First-principles data

We ran DD-PBE0 on ordered InAl₀.₅Ga₀.₅S₃ in P1 (on the lattice of In2AlGaSe6) and found that its calculated smallest direct gap is 3.040 eV.
When ordered Cd₀.₂₅Hg₀.₅Zn₀.₂₅Te in Pmm2 is calculated with evGW0@r2SCAN, the calculated smallest direct gap is 0.713 eV.